Calculations on interstitial H in CdAl4As4Se (R3m) with HSE06 yield a trap level Et − Ev (+/−) of 1.19 eV and a trap depth Ec − Et (+/−) of 1.05 eV. Calculations on Ag_Zn in AgZnPO₄ (P2₁/c, #14) with HSE06 (remark: further charges may be stable) yield a trap level Et − Ev (0/−) of 1.19 eV and a trap depth Ec − Et (0/−) of 2.40 eV.